Simulation summary

formula & space group & case & method & remark & result \\
\hline
θ-Al2O3 & C2/m, monoclinic & defect pair of a Si-for-Al substitution and a Hf-for-Al substitution, charge +1, spin 1/2, on the Al site with 4 O at a mean 1.77 Å and the Al site with 6 O at a mean 1.93 Å, about Cs symmetry, nucleus: Al with 6 O at 1.81 to 2.00 Å, 3.05 Å from the atom with the most spin, mean of 2 alike & HSE06 & this charge is never the stable one & ²⁷Al quadrupolar coupling constant -5.10 MHz; η_EFG 0.58; net spin within the atom's Voronoi cell 0.010 electrons; PAW-sphere s spin population of the atom 0.007 electrons; atomic p spin population ρp (PAW sphere) 0.003 electrons; atomic d spin population ρd (PAW sphere) 0.001 electrons \\
rocksalt PbSe & Fm-3m, cubic & H interstitial & r2SCAN+rVV10 & - & shortest H–Se bond length, q = +1 1.51 Å; shortest H–Pb bond length, q = -1 2.20 Å \\
2×1-reconstructed Ge(100) with OH and H sharing each dimer and no alternation of the OH side along the row & - & reaction O-H* + Si2Cl6 → O-Si(SiCl3)Cl2* + HCl (first ligand exchange; SiCl3 = trichlorosilyl), 1.28 nm² surface cell & ωB97M-V//r2SCAN+rVV10 & r2SCAN+rVV10 missed its lab check on barriers; a barrierless path may exist; a lower path may exist & activation barrier from the adsorbed state 0.34 eV; transition-state energy relative to the separated reactants -0.55 eV; reverse barrier from the adsorbed products 0.52 eV; overall activation energy, largest rise from any state to a later one, with desorption included 0.34 eV \\
amorphous InGaO_x (In/Ga = 1/1) & - & O atom (bonded to 1 In and 2 Ga; 2.69 Å from the defect) at an O vacancy with one H 3.2 Å away (charge -1; as H on metal; the missing O was bonded to 3 In and 1 Ga; the metals nearest to the vacant site are Ga at 1.7 Å, In at 1.8 Å, In at 2.5 Å, Ga at 3.6 Å and Ga at 3.7 Å) & r2SCAN & not checked against measurements; a learned potential made the glass; metals trap two of the electrons, and in HSE06 such forms are almost never as stable as charge +1; without the cell's charged background, about 0.2 eV higher per unit of positive charge; with the core hole its sign may differ & O 1s BE shift (initial state only) vs. mean O BE of the defect-free film 0.26 eV; defect-induced initial-state shift in the O 1s binding energy of the same atom 0.26 eV \\
amorphous InZnO_x (In/Zn = 1/5) & - & O atom (neighbours Zn at 1.93 Å (which has 4 O), Zn at 1.96 Å (4 O), Zn at 2.00 Å (4 O), In at 2.15 Å (5 O)), pristine, quenched model 3, 1 eV broadening, energies calibrated against the measured ZnO peak & LAK with a full core hole on r2SCAN geometries & not checked against measurements; a learned potential made the glass & O K-edge XANES peak height (absolute cross section, peak 1 of 5) 0.81 Mb; O K-edge absorption cross section at the 2nd of 5 peaks 0.87 Mb; maximum cross-section of the 3rd of 5 peaks in the O K-edge absorption spectrum 1.01 Mb; σ_peak (O K-edge, peak 4 of 5) 0.52 Mb; σ_peak (O K-edge, peak 5 of 5) 0.47 Mb \\
the reaction HCHO* → HCO* + H* on Rh(111) precovered with 3.0 CH2CHCH2 per nm² & - & 1.01 nm² cell & optB88-vdW//rev-vdW-DF2 & the same calculation in rev-vdW-DF2 missed its lab check on clean surfaces' barriers & energy barrier for the surface reaction from the adsorbed initial state 0.17 eV; reverse activation barrier from the separately adsorbed products 0.65 eV; transition-state destabilisation relative to the clean surface, both energies referenced to the gas (positive = less stable) -0.03 eV \\
the reaction H2* + Cl* → HCl* + H* on Si-terminated NiSi2(111) precovered with 9.5 Cl per nm² & - & 1.15 nm² cell & r2SCAN+rVV10//rev-vdW-DF2 & not checked against measurements; the surface itself rearranges & reaction energy with each species adsorbed separately -0.16 eV \\
the reaction cyclo[CH(CH2CH3)CH2CH2CH2CH2]* → cyclo[C(CH2CH3)CH2CH2CH2CH2]* + H* on Co/Si-terminated CoSi2(110) & - & - & RPBE//rev-vdW-DF2 & - & saddle-point energy with respect to the gaseous reactant 1.80 eV \\